| crystal | symmetry | theory | result |
|---|---|---|---|
| Sc2S | P63mc | HSE06 | density of states within about 0.2 eV of the Fermi energy 0.713 states/eV per atom |
| Cu2Si | P4/nmm | r2SCAN | density of states within about 0.2 eV of the Fermi energy 0.311 states/eV per atom; Drude plasma energy ħω_p averaged over directions 8.682 eV; Drude ħω_p (ab-plane component) 9.227 eV; Drude plasma frequency for light polarized along c 7.471 eV; orientation-averaged ρλ product 6.940 10⁻¹⁶ Ω m²; product of resistivity and electron mean free path in the ab plane 6.231 10⁻¹⁶ Ω m² |